Computed values

r²SCAN run on Ba5NiO2 in P-1 (remark: the magnetic order is undecided) finished: net magnetic moment μ = 0.00 Bohr magnetons per atom
r²SCAN run on NaHgP in P63/mmc finished: net magnetic moment μ = 0.00 Bohr magnetons per atom
r²SCAN run on Cu5O4Ru in P4/mmm (remark: the magnetic order is undecided) finished: net magnetic moment μ = 0.00 Bohr magnetons per atom
r²SCAN run on Ir3Mn in Pm-3m finished: net magnetic moment μ = 0.00 Bohr magnetons per atom
r²SCAN run on S6ScTm3 in C2/m (remark: 4f moments left out) finished: net magnetic moment μ = 0.00 Bohr magnetons per atom
r²SCAN run on FeGe3Mn5 in P63/mcm (remark: the magnetic order is undecided) finished: net magnetic moment μ = 0.00 Bohr magnetons per atom
r2SCANh run on BMn2O4 in Pnma finished: net magnetic moment μ = 0.00 Bohr magnetons per atom
r²SCAN run on CrMn7BeAl3B8 in Pmm2 finished: net magnetic moment μ = 0.00 Bohr magnetons per atom
r²SCAN run on N4Ta2Zn in Pnma finished: net magnetic moment μ = 0.00 Bohr magnetons per atom
r2SCAN+rVV10 run on Ni2HfZrS6 in R-3m finished: net magnetic moment μ = 0.00 Bohr magnetons per atom
r²SCAN run on O5SnSr4 in P4/nmm finished: net magnetic moment μ = 0.00 Bohr magnetons per atom
r2SCAN+rVV10 run on AlCrGeSe5 in P-1 finished: net magnetic moment μ = 0.00 Bohr magnetons per atom
r²SCAN run on LaN5Sr3W in P-1 finished: net magnetic moment μ = 0.00 Bohr magnetons per atom
r2SCAN+rVV10 run on S4Si3 in C2 finished: net magnetic moment μ = 0.00 Bohr magnetons per atom
r²SCAN run on Sc2TiO5 in C2/m finished: net magnetic moment μ = 0.00 Bohr magnetons per atom
r2SCAN+rVV10 run on Pt2Se in P-4m2 finished: net magnetic moment μ = 0.00 Bohr magnetons per atom
r²SCAN run on W3Mo4Co in Im-3m finished: net magnetic moment μ = 0.33 Bohr magnetons per atom
r²SCAN run on MnCo2Ir in Pmmm finished: net magnetic moment μ = 1.00 Bohr magnetons per atom
r²SCAN run on WMo2N6 in P1 finished: net magnetic moment μ = 0.00 Bohr magnetons per atom
HSEsol run on AuF13Hg3OSi2 in P1 finished: net magnetic moment μ = 0.00 Bohr magnetons per atom
r²SCAN run on InN2Y in Pmn21 finished: net magnetic moment μ = 0.00 Bohr magnetons per atom
r²SCAN run on Cu2O6Ru in P63/mcm finished: net magnetic moment μ = 0.22 Bohr magnetons per atom
HSE06 run on La4Ti2ReO12 in R-3 finished: net magnetic moment μ = 0.00 Bohr magnetons per atom
HSE06 run on MgO6Os2 in R3 finished: net magnetic moment μ = 0.00 Bohr magnetons per atom